DFT results

Q: What does r2SCAN meta-GGA give for BeTa [Cmcm, no. 63] (fixed BeZr cell)?
A: The D(E) averaged from about 0.2 eV below to about 0.2 eV above EF is 0.664 states/eV per atom, the average Fermi velocity is 4.686 10⁵ m/s, the ħω_p (directional average) is 5.074 eV and the bulk resistivity × MFP, directional mean is 9.670 10⁻¹⁶ Ω m².

Task: estimate the MS-PBEl result for ScCuGa2 [R-3m, no. 166].
Answer: D(E) averaged from about 0.2 eV below to about 0.2 eV above EF 0.381 states/eV per atom and average Fermi velocity 6.629 10⁵ m/s

Task: estimate the HISS+SOC result for La2AgIn3 [P3m1].
Answer: D(E) averaged from about 0.2 eV below to about 0.2 eV above EF 0.131 states/eV per atom

Q: What does optB86b-vdW give for RhPt2 [Immm, no. 71]?
A: The D(E) averaged from about 0.2 eV below to about 0.2 eV above EF is 1.945 states/eV per atom and the average Fermi velocity is 3.505 10⁵ m/s.

Q: What does DFT-LDA give for HfRhPtZn [I-4m2, no. 119]?
A: The D(E) averaged from about 0.2 eV below to about 0.2 eV above EF is 0.282 states/eV per atom and the average Fermi velocity is 7.429 10⁵ m/s.

Q: What does DFT-LDA give for V2Si [I4/mcm]?
A: The D(E) averaged from about 0.2 eV below to about 0.2 eV above EF is 1.084 states/eV per atom.

Task: estimate the DFT-LDA result for AuInPd2 [P4/mmm, no. 123].
Answer: D(E) averaged from about 0.2 eV below to about 0.2 eV above EF 0.307 states/eV per atom

Task: estimate the LAK result for TaNi2B4 [Immm].
Answer: D(E) averaged from about 0.2 eV below to about 0.2 eV above EF 0.360 states/eV per atom